DFT results

Ag2ZnSnS4 (I-42m) / HSE06 / calculated band-gap energy: 1.4 eV
FeO2 (Ima2) / HSE06 / calculated band-gap energy: 1.4 eV
Sn2TeBr2 (P-3m1, no. 164) / HSE06 / calculated band-gap energy: 1.6 eV
TiGa2Al (I4/mmm) / r2SCAN / calculated band-gap energy: 0.0 eV
Th3CO (P3m1, no. 156) / r2SCAN / calculated band-gap energy: 0.0 eV
CsSnS3 (P-1, no. 2) / HSE06 / calculated band-gap energy: 2.7 eV [experiment: band gap 2.44 eV (triclinic)]
Co2InP2 (I4/mmm, no. 139) / PBEsol / calculated band-gap energy: 0.0 eV
K2HfS2F2 (Pbam) / HSE06 / calculated band-gap energy: 2.9 eV